Simulation summary

Compound & System & Functional & Remark & IR band intensity per simulation cell (electric field along the surface normal) [km/mol] \\
\hline
silylated α-cristobalite SiO2(101) (OSiMe3 coverage 2.4 nm⁻², OH coverage 2.4 nm⁻²) & band of the O-H stretch of OH bonded to Si (one mode per cell) at the reacting site before the step O-H* + SiMe3(NMe2) → O-SiMe3* + HNMe2, in-plane cell area of 1.6 nm² & GGA-PBEsol & not checked against measurements; one of several forms of this termination & 4.0 \\